Computed values

DFT-LDA run on YInN2 in Pmn21 finished: conduction-band effective mass = 0.27 m₀